DFT results

1. Sn2Si2Ge3C (Cm): PBE E_f 0.40 eV per atom
2. orthorhombic perovskite barium zirconium sulfide, (100) slab, 14.2-Å-thick slab: vdW-DF-cx (remark: doubtful: it includes the strain energy of another functional's geometry) surface formation energy 0.72 J/m²